DFT results

formula & symmetry & case & method & remark & E_f [eV/atom] \\
\hline
V2AuGa & P4/mmm & - & revPBE & doubtful & -0.08 \\
Cu2GaInS4 & I-4 & - & MACE-MPA-0+D3(BJ) (machine-learned potential) & - & -0.60 \\
InVTe4 & P-6m2 & FM state & r²SCAN+rVV10 & doubtful: it includes the strain energy of another functional's geometry & -0.18 \\
Pt3Zn3AlSn & Amm2 & - & PBE & - & -0.40 \\
GeZrO4 & P-4m2 & - & PBE & - & -2.29 \\
TaReS4 & P-6m2 & - & PBE & doubtful: it includes the strain energy of another functional's geometry & -0.74 \\
Li2FeP2Se6 & P312 & - & PBEsol & - & -0.42 \\
Mg2CdZnO4 & P4/mmm & - & WC & - & -1.90 \\
AuInSn3 & Cc & - & LAK & doubtful: it includes the strain energy of another functional's geometry & 0.13 \\
SnGeSSe & R3m & - & PBE & - & -0.32 \\
LaNbO4 (lanthanum orthoniobate) & P-4m2 & - & SevenNet-0+D3(BJ) (machine-learned potential) & doubtful & -2.87 \\
HfNbIr2O8 & C2/m & - & MS2 & doubtful: it includes the strain energy of another functional's geometry & -2.00 \\
Ag2VSiO5 & P4/nmm & - & PBE+U & - & -1.97 \\
CsKFe4As4 & Cmmm & - & MACE-MPA-0 (machine-learned potential) & - & -0.27 \\
Mg3S2Se & I-4m2 & - & PBE & - & -1.31 \\
CaTaFe4 & F-43m & - & rev-vdW-DF2 & doubtful: it includes the strain energy of another functional's geometry & 0.09 \\